Calculated properties

## GaN (P63mc) with Ge on 6.25% of the N sites (2.7×10²¹ cm⁻³), periodic array of neutral dopants, at the undoped r2SCAN lattice, no spin-orbit coupling
HSE06 on r²SCAN geometries results
remark: not checked against measurements; the valence band edge is ill-defined
theoretical mean energy of the second-lowest minority-spin impurity band in the gap (above the valence band edge): 1.27 eV
theoretical bottom of the second-lowest minority-spin impurity band in the gap (above the valence band edge): 0.94 eV
theoretical top of the second-lowest minority-spin impurity band in the gap (above the valence band edge): 2.94 eV
filling of the second-lowest minority-spin impurity band in the gap: 89 %
share on Ge of the second-lowest minority-spin impurity band in the gap: 33 %
projected weight on the germanium dopant's neighbours of the second-lowest minority-spin impurity band in the band gap: 28 %